the reaction Rh(cod)* + O* → Rh* + cyclo[CH(O)CH2CH2CHCHCH2CH2CH]* on Rh(111) (cod: 1,5-cyclooctadiene) was studied in r2SCAN+rVV10//rev-vdW-DF2 (remark: the same calculation in rev-vdW-DF2 missed its lab check; a much lower path may exist; only an estimate, as no saddle converged; the slab's lower magnetic state isn't used), where its Ea relative to separately adsorbed reactants equals 2.51 eV.
acac* + CH3OH* → Hacac* + CH3O* on Ru(10-11) (Hacac: acetylacetone (enol), acac: acetylacetonate) was studied in RPBE//rev-vdW-DF2, where its Ea relative to separately adsorbed reactants equals 0.58 eV.
Within rev-vdW-DF2, the reaction MoO2Br2* + Si* → MoO2Br* + SiBr* on Si-terminated tetragonal MoSi2(112) precovered with 12.1 O per nm² (1.24 nm² cell) (remark: this method missed its lab check on clean surfaces' barriers; the surface itself rearranges; the layer rearranges into a higher form than its reference, and a lower one may exist; it may split as it lands; the layer has a lower arrangement that the search missed; the barrier may be too high, as the path starts above the reactants' lowest state; the saddle has no imaginary mode on a rigid slab; may include a further rebuilding of the surface) is found to have an Ea relative to separately adsorbed reactants of 2.78 eV.
the reaction Ir(MeCp)(cod)* + O* → Ir(MeCp)* + cyclo[CH(O)CH2CH2CHCHCH2CH2CH]* on Ir(211) (cod: 1,5-cyclooctadiene) was studied in r2SCAN+rVV10//rev-vdW-DF2 (remark: the same calculation in rev-vdW-DF2 missed its lab check; a much lower path may exist), where its Ea relative to separately adsorbed reactants equals 3.29 eV.
Within r2SCAN+rVV10//rev-vdW-DF2, the elementary step *Al(CH3)2 + *MoO2Cl2 → *Al(CH3)2Cl + *MoO2Cl on the Mo(111) surface (remark: the same calculation in rev-vdW-DF2 missed its lab check; a lower minimum lies just before the saddle; the top lies below the separated reactants or products) is found to have an Ea relative to separately adsorbed reactants of -0.07 eV.
Within optB88-vdW//rev-vdW-DF2, the reaction Co(tmeda)Cl2* + SiCl3* → Co(tmeda)Cl* + SiCl4* on Co/Si-terminated CoSi(100) (tmeda: tetramethylethylenediamine) (remark: the same calculation in rev-vdW-DF2 missed its lab check; the saddle has no imaginary mode on a rigid slab; the barrier may be far too high, as the path may not begin at the reactant's lowest pose) is found to have an Ea relative to separately adsorbed reactants of 1.95 eV.
Within r2SCAN+rVV10//rev-vdW-DF2, the reaction CH3NC(CH3)NCH2* + O* → CH3NC(CH3)NCH* + OH* on Ni(111) (remark: the same calculation in rev-vdW-DF2 missed its lab check) is found to have an Ea relative to separately adsorbed reactants of 1.21 eV.
the reaction Ti(N(CH3)2)2Cl2* + H* → Ti(N(CH3)2)2Cl* + HCl* on Al-terminated γ-TiAl(110) was studied in RPBE//rev-vdW-DF2 (remark: may include the slab's own magnetism), where its Ea relative to separately adsorbed reactants equals 2.13 eV.
the elementary step HCOOH* + Cl* → HCOO* + HCl* on W(110) was studied in RPBE//rev-vdW-DF2 (remark: a lower path, on which other bonds change too, may exist), where its Ea relative to separately adsorbed reactants equals 1.35 eV.
Within rev-vdW-DF2, the reaction Al(N(CH3)2)* + H* → Al* + HN(CH3)2* on Al-terminated Al3Ti(110) (remark: this method missed its lab check; the saddle is only one stage's, and another may be higher; a lower minimum lies just before the saddle; DFT didn't follow the whole path) is found to have an Ea relative to separately adsorbed reactants of 1.26 eV.
Within optB88-vdW//rev-vdW-DF2, the elementary step *Ni(tmeda)Cl2 + *Al(CH3)2Cl → *Ni(tmeda)Cl + *Al(CH3)2Cl2 on NiAl(110) (Al/Ni-terminated) (tmeda: tetramethylethylenediamine) (remark: the same calculation in rev-vdW-DF2 missed its lab check; the path may rise further; only an estimate, as no saddle converged; further bonds break past the saddle) is found to have an Ea relative to separately adsorbed reactants of 0.57 eV.
the reaction H2* + O* → OH* + H* on Ru/Si-terminated CsCl-type RuSi(110) was studied in r2SCAN+rVV10//rev-vdW-DF2 (remark: the same calculation in rev-vdW-DF2 missed its lab check), where its Ea relative to separately adsorbed reactants equals 0.88 eV.
*AlH2 + *CuCl → *AlH2Cl + *Cu on Al-terminated θ-phase CuAl2(001) was studied in optB88-vdW//rev-vdW-DF2 (remark: the same calculation in rev-vdW-DF2 missed its lab check; the saddle is only one stage's, and another may be higher; a lower minimum lies just before the saddle; DFT didn't follow the whole path), where its Ea relative to separately adsorbed reactants equals 0.34 eV.
the reaction Ti(N(CH3)2)3(Cp)* + H* → Ti(N(CH3)2)3* + CpH* on Si-terminated C54-TiSi2(111) was studied in RPBE//rev-vdW-DF2 (remark: the saddle is only one stage's, and another may be higher; DFT didn't follow the whole path), where its Ea relative to separately adsorbed reactants equals 1.96 eV.
Within RPBE//rev-vdW-DF2, Br* + Si2H6* → HBr* + SiH3SiH2* on Si-terminated tetragonal WSi2(112) (remark: a lower path, on which other bonds change too, may exist) is found to have an Ea relative to separately adsorbed reactants of 1.51 eV.
the reaction Ir(acac)3* + H* → Ir(acac)2* + Hacac* on Si-terminated IrSi(011) (axes b < a < c) (Hacac: acetylacetone (enol), acac: acetylacetonate) was studied in RPBE//rev-vdW-DF2 (remark: only an estimate, as no saddle converged), where its Ea relative to separately adsorbed reactants equals 1.94 eV.
the elementary step Nb(CH3)3Cl2* + SiI3* → Nb(CH3)3Cl* + SiClI3* on Si-terminated NbSi2(10-12) was studied in r2SCAN+rVV10//rev-vdW-DF2 (remark: the same calculation in rev-vdW-DF2 missed its lab check; only an estimate, as no saddle converged), where its Ea relative to separately adsorbed reactants equals 1.34 eV.
Within RPBE//rev-vdW-DF2, the reaction Ta(CH3)* + H* → Ta* + CH4* on N-terminated ε-TaN(10-11) (remark: the saddle is only one stage's, and another may be higher; DFT didn't follow the whole path) is found to have an Ea relative to separately adsorbed reactants of 1.44 eV.
Within optB88-vdW//rev-vdW-DF2, the NH* + O* → OH* + N* step on the Al/Rh-terminated (110) facet of RhAl (remark: the same calculation in rev-vdW-DF2 missed its lab check) is found to have an Ea relative to separately adsorbed reactants of 2.13 eV.
Within RPBE//rev-vdW-DF2, the elementary step SiH4(ads) + Cl(ads) → SiH3(ads) + HCl(ads) on the Si-terminated (10-12) surface of TaSi2 (remark: only an estimate, as no saddle converged) is found to have an Ea relative to separately adsorbed reactants of 1.56 eV.